tetragonal MgPd4Zn2Ga in P4/mmm by r2SCAN → mean density of states in a window of roughly ±0.2 eV centred on E_F 0.285 states/eV per atom
MoPt4 in I4/m by HSE06 → mean density of states in a window of roughly ±0.2 eV centred on E_F 0.649 states/eV per atom, G_H 116.6 GPa, isotropic Young's modulus in the Voigt–Reuss–Hill (VRH) scheme 309.1 GPa, elastic stiffness c11 432.8 GPa, elastic stiffness c12 211.6 GPa, elastic stiffness c13 235.7 GPa
Ru2Si in P-62m by r2SCAN → mean density of states in a window of roughly ±0.2 eV centred on E_F 0.668 states/eV per atom
BaInGa2Ge in Imm2 by HSEsol → mean density of states in a window of roughly ±0.2 eV centred on E_F 0.231 states/eV per atom
rhombohedral ZrCoSi2 in R-3m by SG4 → mean density of states in a window of roughly ±0.2 eV centred on E_F 0.558 states/eV per atom, mean magnitude of the group velocity on the Fermi surface 4.165 10⁵ m/s, direction-averaged Drude plasma frequency 4.491 eV, in-plane Drude plasma frequency 4.915 eV, free-carrier plasma energy in the c direction 3.492 eV, ⟨ρλ⟩ (orientational average) 10.98 10⁻¹⁶ Ω m²
hcp titanium, +1.5% (10-10) biaxial strain by HSE03 → mean density of states in a window of roughly ±0.2 eV centred on E_F 0.677 states/eV per atom, mean magnitude of the group velocity on the Fermi surface 3.659 10⁵ m/s
tetragonal V6RuMo in P4/mmm by r2SCAN → mean density of states in a window of roughly ±0.2 eV centred on E_F 0.971 states/eV per atom
BaAs2InS4 in I222 by PBEsol → mean density of states in a window of roughly ±0.2 eV centred on E_F 0.203 states/eV per atom
δ′-dititanium nitride, -1% (001) biaxial strain by PBEsol → mean density of states in a window of roughly ±0.2 eV centred on E_F 0.395 states/eV per atom, total energy per atom referenced to zero strain 3.839 meV per atom, average in-plane normal stress (+ tensile, − compressive) -5.168 GPa
tetragonal W2SiP in P4mm by PBEsol → mean density of states in a window of roughly ±0.2 eV centred on E_F 0.283 states/eV per atom, mean magnitude of the group velocity on the Fermi surface 6.393 10⁵ m/s, G_H 174.1 GPa, isotropic Young's modulus in the Voigt–Reuss–Hill (VRH) scheme 425.4 GPa, elastic stiffness c11 431.6 GPa, elastic stiffness c12 180.6 GPa
MgIr2In in P4/mmm by vdW-DF2 → mean density of states in a window of roughly ±0.2 eV centred on E_F 0.346 states/eV per atom, mean magnitude of the group velocity on the Fermi surface 7.458 10⁵ m/s
tetragonal CaHfGa in P4/nmm by HSE12s+SOC → mean density of states in a window of roughly ±0.2 eV centred on E_F 0.415 states/eV per atom
tetragonal IrPt in I4_1/amd by HSE06 → mean density of states in a window of roughly ±0.2 eV centred on E_F 0.809 states/eV per atom, mean magnitude of the group velocity on the Fermi surface 5.696 10⁵ m/s
La2Cu2GeSn in P-6m2 by WC → mean density of states in a window of roughly ±0.2 eV centred on E_F 0.495 states/eV per atom
tetragonal Ti2VAu in P4/mmm by WC (remark: doubtful: the average over energy may be far from the value at the Fermi level itself, and can even change the other way) → mean density of states in a window of roughly ±0.2 eV centred on E_F 1.077 states/eV per atom
trigonal ordered Sn0.5Ge1.5C in P3m1 by rSCAN → mean density of states in a window of roughly ±0.2 eV centred on E_F 0.116 states/eV per atom